Computed values

1. a single Ti adatom at an A step (with a square microfacet) of Os(0001): transition-state theory on RPBE with r2SCAN+rVV10's prefactor (remark: the same calculation in r2SCAN+rVV10 missed its lab check on barriers) rate per path of hopping along the step's foot (25 °C) 0.27 s⁻¹, rate per path of hopping along the step's foot (100 °C) 130 s⁻¹, rate per path of hopping along the step's foot (250 °C) 140000 s⁻¹, rate per path of hopping along the step's foot (400 °C) 6.8e+06 s⁻¹
2. amorphous Si3N4 with NH2 and NH (rearranged configuration), one impact of a neutral 35 eV Ar atom, incident along the normal, aimed at a point 0.1 Å from the middle of the widest gap between the top atoms, on a line that passes 1.87 Å from H 2.1 Å below the top and 0.54 Å from N 3.1 Å below the top, slab at 0 K, depths below the host's highest atom, negative above it: r2SCAN molecular dynamics (remark: the slab is thin for this impact; one trajectory, not a mean; a learned potential made the glass) depth of the projectile (at 293.9 fs) 1.03 Å, depth of the projectile (at 349.9 fs) -0.65 Å
3. BP (F-43m) with C on 3.12% of the B sites (1.3×10²¹ cm⁻³), periodic array of neutral dopants, at the undoped r2SCAN lattice, no spin-orbit coupling: r²SCAN (remark: the same calculation in HSE06 missed its lab check) computed change in the band gap (undoped host with as many electrons in jellium) -0.010 eV, optical effective mass (undoped host with as many electrons in jellium) 0.413 m_e, unscreened plasma energy (undoped host with as many electrons in jellium) 2.11 eV
4. monoclinic zirconium dioxide (#14), Ta–C complex (Ta_{Zr}–C_{O}), charge 0, spin 1/2, on the O site with 4 Zr at a mean 2.21 Å, about C1 symmetry, nucleus: Zr with 6 O at 2.04 to 2.31 Å and 1 C at 2.25 Å, 2.25 Å from the atom with the most spin: r2SCAN on HSE06 geometries (remark: this charge is never the stable one) net spin on the atom (in its Voronoi cell) 0.027 electrons
5. Ga vacancy near the interface between Al2O3 and In0.5Ga0.5As(110), 5.0 Å into the In0.5Ga0.5As from interface 1, the upper (110) face of In0.5Ga0.5As against Al2O3, at a site bonded to 4 As: HSE (remark: one site in one model; includes a wider rearrangement of the stack; not converged with the cell's size; this method missed its lab check) effective correlation energy U (charge -2) 0.16 eV
6. zircon (ZrSiO4), P–La complex (P_{Si}–La_{Zr}), charge -2, C1 symmetry: HSE06 at r2SCAN's lattice mean distance from P to 3 O neighbours (for the defect's P) 1.564 Å
7. GaN (gallium(III) nitride), vacancy–Fe complex (v_{N}–Fe_{Ga}), net spin 5 μB at charge +1 and 4 μB at charge 0: r²SCAN (remark: the carrier changes its orbital on the way; such barriers missed their lab check, and real ones can be far lower) Marcus capture barrier (electron capture at charge +1) 0.21 eV, classical capture barrier from the configuration-coordinate curves (hole capture at charge 0) 0.19 eV, Marcus capture barrier (hole capture at charge 0) 0.20 eV
8. the reaction SiH3CH3* → SiH2CH3* + H* on Ru/Si-terminated CsCl-type RuSi(110) precovered with 14.4 Si per nm², 0.97 nm² cell: harmonic transition-state theory on r2SCAN+rVV10//rev-vdW-DF2 (remark: the same calculation in rev-vdW-DF2 missed its lab check on clean surfaces' barriers) log10 of the forward rate constant in s⁻¹ (200 °C) 3.8, log10 of the forward rate constant in s⁻¹ (300 °C) 5.1, log10 of the forward rate constant in s⁻¹ (400 °C) 6.0, log10 of the reaction probability per collision from the gas (300 °C) -7.3
9. m-hafnia, H–vacancy complex (H_{i}–v_{O}), on the O site with 4 Hf neighbours at a mean 2.20 Å, net spin 1 μB at charge 0 and 0 μB at charge -1, in a metastable form at charge 0: HSE (remark: one charge is never the lowest (negative U)) transition level above valence band (0/-1) 4.80 eV, transition level below conduction band (0/-1) 0.92 eV
10. amorphous In-Ga oxide (In:Ga = 1:2), Ga atom (bonded to 5 O; 3.83 Å from the defect) at an O vacancy with one H 2.3 Å away (charge -1; as H on metal; the missing O was bonded to 1 In and 3 Ga; the metals nearest to the vacant site are Ga at 1.6 Å, Ga at 1.7 Å, Ga at 2.3 Å, In at 2.7 Å and Ga at 3.3 Å): r²SCAN (remark: not checked against measurements; a learned potential made the glass; metals trap two of the electrons, and in HSE06 such forms are almost never as stable as charge +1; without the cell's charged background, about 0.2 eV higher per unit of positive charge; with the core hole its sign may differ) initial-state Ga 1s binding-energy shift (relative to its element's mean in the defect-free film) -0.01 eV, initial-state Ga 1s binding-energy shift (relative to the same atom without the defect) 0.06 eV
11. cristobalite-like germanium diselenide (#122), Re incorporated on the Ge sublattice, with chemical potentials relative to the elements of 0 eV for Re and 0 eV for Ge: r2SCAN+rVV10 with HSE06 band edges (remark: an unsure finite-size correction; not checked against measurements) formation energy with Fermi level at valence band top (charge -5) 12.70 eV
12. monoclinic (P21/c) Hf0.5Zr0.5O2 with Y on 6.25% of the cation sites and W on 3.12% of the cation sites, stress-free, one quasi-random Zr15Hf14Y2WO64 cell: r2SCAN+rVV10 density 7.818 g/cm³, effective polar phonon frequency 340 cm-1
13. cubic yttria, vacancy–Si complex (v_{O}–Si_{Y}), charge +3, C1 symmetry, local vibrational mode: the highest of 4: r²SCAN share of the mode's kinetic energy (on the defect's Si) 0.45, share of the mode's kinetic energy (on an O 1.67 Å from the defect's Si, the higher in share of 2 such) 0.29, share of the mode's kinetic energy (on an O 1.67 Å from the defect's Si, the lower in share of 2 such) 0.21, angle of the motion from a ⟨110⟩ direction (for the defect's Si) 1 degrees
14. anatase (titania), Pt hopping between interstitial positions, path: the lowest for long-range travel, charge +2: GGA-PBEsol (remark: not checked against measurements) lowest principal value of the saddle's elastic dipole less the ground state's orientation average (positive if it expands the crystal) -1.1 eV, middle principal value of the saddle's elastic dipole less the ground state's orientation average (positive if it expands the crystal) 4.9 eV, highest principal value of the saddle's elastic dipole less the ground state's orientation average (positive if it expands the crystal) 10.2 eV
15. hydroxylated (101) face of α-cristobalite SiO2 with 4.9 OH nm⁻² present as single silanols, band of the C-C stretch of CH3 bonded to C (mixed with the rock of CH3 bonded to C; the higher in wavenumber of 2 such; 2 modes per cell) at the reacting site after the step O-H* + Hf(OEt)4 → O-Hf(OEt)3* + EtOH, 1.6 nm² cell: GGA-PBEsol (remark: such values missed their lab check in r2SCAN+rVV10; the product may have lower forms) harmonic wavenumber (intensity-weighted mean) 1072 cm-1
16. single-layer SnS-type Pb2STe with upper Pb/S and lower Pb/Te atoms, in a form with no polar shift, on the polar form's lattice: DFT-LDA (remark: not checked against measurements) energy relative to the polar form 37.12 meV per 4-atom cell